Calculated properties

TiSc2P3 (space group C2/m, #12); r2SCAN meta-GGA; Vzz at the Ti nucleus -0.40 ×10²¹ V/m²; asymmetry parameter of the electric field gradient at Ti 0.25; modulus of the titanium nuclear quadrupole coupling e²Qq/h 2.40 MHz; highest nuclear quadrupole resonance frequency of titanium 0.511 MHz
AuIrTi2 (space group P4/mmm, #123); r2SCAN meta-GGA; spectral reflectance R(λ) at 450 nm 48 %; spectral reflectance R(λ) at 550 nm 50 %; spectral reflectance R(λ) at 633 nm 52 %; spectral reflectance R(λ) at 650 nm 52 %
CeKFr2F6 (space group Fm-3m, #225); r2SCAN+U; minimum Ce–F interatomic distance 2.29 Å; minimum K–F interatomic distance 2.57 Å; minimum Fr–F interatomic distance 3.44 Å
Zn6CuPt5 (space group Cmmm, #65); r2SCAN meta-GGA; imaginary dielectric function ε2 (interband only) at 0.5 eV 44; imaginary dielectric function ε2 (interband only) at 0.75 eV 25; imaginary dielectric function ε2 (interband only) at 1 eV 23; imaginary dielectric function ε2 (interband only) at 1.25 eV 18; imaginary dielectric function ε2 (interband only) at 1.5 eV 14; imaginary dielectric function ε2 (interband only) at 2 eV 12